MoCl5 adsorption on Ge(100)-2×1 with a single Cl on each atom of every dimer (adsorbed as the whole molecule, 0.78 per square nanometre) was studied in r2SCAN+rVV10, where its shortest non-bonded adsorbate Mo to surface Cl distance equals 4.03 angstrom and its largest change in Mo-Cl bond length on adsorption equals 0.090 angstrom.